Computed values

| Crystal | Space group | Case | Method | Remark | Result |
|---|---|---|---|---|---|
| 4H-SiC | No. 186 | B_{Si}–V_{C} complex, 4H polytype, charge 0, spin 1/2, on the hexagonal site of C and the quasi-cubic site of Si, about Cs symmetry, nucleus: Si with 3 C at 1.88 to 1.93 Å, 3.11 Å from the atom with the most spin, mean of 2 alike | PBEsol on HSE06 geometries | the isotropic part lacks core polarization | isotropic ²⁹Si hyperfine coupling a -52.4 MHz; axial ²⁹Si hyperfine coupling b (A∥ = a + 2b) -7.92 MHz |
| polar orthorhombic (Pca21) HfO2 with Er on 6.25% of the cation sites and compensating vacancies on 1.56% of the O sites | - | (111) film, -2% biaxial strain, Hf30Er2O63 SQS cell, single domain, axis 1 = long axis, axis 3 ∥ P (fluorite reference) | DFT (LDA) | not checked against measurements | elastic constant C11 445 GPa; elastic constant C22 414 GPa; elastic constant C33 398 GPa; elastic constant C23 148 GPa; elastic constant C13 159 GPa; elastic constant C12 196 GPa |